[PBEsol+U] NiY2GeO6 (R-3): maximum site-projected spin moment = 1.741 μB